First-principles data

Within rVV10, ZnSnMg2O4 (space group Pmm2, No. 25) is found to have a conduction-band effective mass of 0.35 m_e.
Within DFT (r2SCAN), NbYO4 (space group P2/c, No. 13) is found to have a conduction-band effective mass of 1.99 m_e.
Within DFT (r2SCAN), AlIrHfCa (space group F-43m, No. 216) is found to have a conduction-band effective mass of 0.84 m_e.
Within GLLB-SC, MgSrNI (space group P-6m2, No. 187) is found to have a conduction-band effective mass of 0.26 m_e.
Within HSEsol, Hg2Ge2P3As (space group C2) is found to have a conduction-band effective mass of 0.05 m_e.
NaRb2TeF (space group P4/mmm) was studied in DFT (r2SCAN), where its conduction-band effective mass equals 0.30 m_e.
Sn2SrTe3 (space group P-3m1, No. 164) was studied in GLLB-SC, where its conduction-band effective mass equals 0.20 m_e.
Within DFT (r2SCAN), PbCd4STe4 (space group R3m, No. 160) is found to have a conduction-band effective mass of 0.23 m_e.
Within DFT (r2SCAN), In2AgNaS4 (space group I-4, No. 82) is found to have a conduction-band effective mass of 0.21 m_e.
Within DFT (r2SCAN), KIrS2 (space group P-3m1) is found to have a conduction-band effective mass of 0.45 m_e.
GaCa2SbO6 (space group I4/m, No. 87) was studied in DFT (PBEsol), where its conduction-band effective mass equals 0.34 m_e.
LiCsSeO4 (space group F-43m, No. 216) was studied in DFT (r2SCAN), where its conduction-band effective mass equals 0.66 m_e.